Calculated properties

BiSbSe3, 2D form
functional: DFT (PBEsol)
conduction-band effective mass: 0.11 m₀

Ba3Al2HfO8 (barium aluminum hafnium oxide) in Cm
functional: PBE+U
conduction-band effective mass: 0.53 m₀

ordered Na0.6Li0.4F in R-3m, +1.5% uniaxial strain along [0001]
functional: DFT (PBE)
conduction-band effective mass: 0.67 m₀

ordered In0.5Ga0.5N in P3m1
functional: DFT (PBE)
remark: doubtful: the gap is so narrow that the bands may be inverted
conduction-band effective mass: 0.04 m₀

Al3PAs2 in Imm2, on the lattice of Ga3PAs2
functional: DFT (PBEsol)
remark: doubtful
conduction-band effective mass: 0.31 m₀

BaSrHf2O6 (barium strontium hafnium oxide) in P4/mmm
functional: rev-vdW-DF2
conduction-band effective mass: 0.46 m₀

Mg2ZnO3 (magnesium zinc oxide) in P-3m1, -0.8% uniaxial strain along [1-100]
functional: DFT-LDA
conduction-band effective mass: 0.31 m₀

InGa5P3As3 in Cm, -0.75% biaxial strain in the (001) plane
functional: DFT (PBEsol)
conduction-band effective mass: 0.09 m₀

Ag2PbO2 (silver lead oxide) in C2/c, -3% biaxial strain in the (001) plane
functional: DFT (PBE)
conduction-band effective mass: 0.52 m₀

HfSiC2 in P3m1, on the lattice of TiSiC2
functional: rSCAN
conduction-band effective mass: 0.72 m₀

WS3 (tungsten sulfide) in P4/ncc
functional: revTPSS
conduction-band effective mass: 0.67 m₀

BaCaZr2O6 in Amm2
functional: DFT (PBE)
conduction-band effective mass: 0.78 m₀

CaZn3O4 (calcium zinc oxide) in I-42m, -0.5% uniaxial strain along [100]
functional: DFT (PBEsol)
conduction-band effective mass: 0.26 m₀

Pb7S4Se3 in R3m
functional: DFT-LDA
remark: doubtful: the gap is so narrow that the bands may be inverted
conduction-band effective mass: 0.10 m₀

MnTi2SnO6 (manganese titanium tin oxide) in R3, +1.5% biaxial strain in the (0001) plane, other dimensions held
functional: DFT (PBEsol)
remark: doubtful: the k-points may have missed a band edge, or a crossing of bands
conduction-band effective mass: 2.90 m₀

Ba2ScNbO6 in Pmm2, +2.4% biaxial strain in the (010) plane, other dimensions held
functional: DFT (PBE)
remark: doubtful
conduction-band effective mass: 1.19 m₀